DFT results

Cu2 O4 Sn1 in C2/m by PBEsol+SOC => magnetization M 0.28 μB per atom
MgTaCo4Ga2 in P4/mmm, +2.25% uniaxial strain along [110] by revTPSS => magnetization M 0.16 μB per atom
Cu1 Ni5 in P-6m2 by HSE06 => magnetization M 0.73 μB per atom
Co1 Pd1 in Pm-3m, at the lattice parameters of CoNi by AM05 => magnetization M 0.94 μB per atom [lab value: unstrained Co1 Pd1 (Fm-3m): saturation moment per atom 1.16 μB (extrapolated to 0 K and infinite field, magnetic induction)]
Co2 Ga1 Hf2 Pt2 Zn1 in P-4m2, under 6 GPa by vdW-DF2 => magnetization M 0.00 μB per atom
Ca1 La2 O6 Rh1 in R-3 by HSE12 => magnetization M 0.10 μB per atom
Cr1 Cs3 O8 in I-42m by HSE06 => magnetization M 0.08 μB per atom
Fe1 S3 U1 in Cmcm, uniaxial [001] strain of +0.8% by PBEsol+SOC => magnetization M 0.35 μB per atom
FrCrS2 in R-3m, spins tetrahedral by PBEsol => magnetization M 0.00 μB per atom
Ga1 S4 V2 in I4_1/amd, uniaxially strained by +2% along [110], zero transverse strain by r²SCAN => magnetization M 0.00 μB per atom
Al4 Co5 Fe1 in P4/mmm by PBEsol => magnetization M 0.52 μB per atom
Fe1 O3 Ti1 in R-3m, at the lattice parameters of TiRuO3 by PBEsol (remark: doubtful) => magnetization M 0.31 μB per atom
C1 Cr2 N3 Zr2 in Imm2, ferromagnetic (001) sheets with alternating magnetization by PBEsol => magnetization M 0.00 μB per atom
Pd3 Rh1 in Pmmn by vdW-DF-cx (remark: doubtful: the run may have ended in a false, metastable or unconverged electronic or spin state) => magnetization M 0.00 μB per atom
Fe1 Ga1 Mo2 N1 in P4/mmm by PBEsol+SOC => magnetization M 0.28 μB per atom
Co4 Fe2 Mn1 Pt2 in P3m1, under biaxial strain of +1% in the (0001) plane by HISS (remark: doubtful: the cells may be in different spin or electronic states, so their differences needn't come from the stated change) => magnetization M 2.15 μB per atom
Ca1 Fe1 Ge1 O6 Sr1 in P4/nmm by r²SCAN => magnetization M 0.40 μB per atom
Au1 Co1 In1 in Imma by r²SCAN => magnetization M 0.43 μB per atom
EuRuAs in P4/nmm by HSE06+D3(BJ) => magnetization M 2.54 μB per atom
Al3 Co4 Si1 in P4/mmm, under 5 GPa by HSE06 => magnetization M 0.19 μB per atom
Co3 Mo1 in I4/mmm by PBEsol+SOC => magnetization M 0.40 μB per atom
Fe2C in I4/mcm, at 12 GPa by BLYP => magnetization M 1.09 μB per atom [lab value: Fe2C (ε) at ambient pressure: saturation moment per atom 1.15 μB]
Co1 O6 Pd1 Sr1 in P-31m, uniaxial [0001] strain of +2% by HSE06 (remark: doubtful) => magnetization M 0.11 μB per atom
Ag1 Mn1 Pd4 in P-1 by HSE12s => magnetization M 0.00 μB per atom
Mn5Al2 in R-3m by r²SCAN => magnetization M 1.25 μB per atom
lead ferrotantalate in P4/mmm, under biaxial strain of -3.6% in the (110) plane by PBEsol (remark: not the ground state) => magnetization M 0.26 μB per atom
FeCo2Ga in Fm-3m by WC => magnetization M 1.25 μB per atom [lab value: saturation moment per atom 1.3 μB (low temperature compared to Tc, SQUID magnetometry)]
Cl6 K2 Li1 Ti1 in P-3m1 by PBEsol+SOC => magnetization M 0.10 μB per atom
uranium diantimonide in P4/nmm by PBEsol (remark: not the ground state) => magnetization M 0.59 μB per atom
Ir1 Mn7 in Fm-3m, uniaxial [001] strain of -1% by PBEsol (remark: doubtful) => magnetization M 0.00 μB per atom
SrFe2Se6 in P-31m, at 1.5 GPa by PBEsol (remark: doubtful: the cells may differ in a second way, such as a distortion that only some of them made, so their differences needn't come from the stated change) => magnetization M 0.18 μB per atom
In2 Mn1 O6 Sn1 in R3 by r2SCAN-L => magnetization M 0.50 μB per atom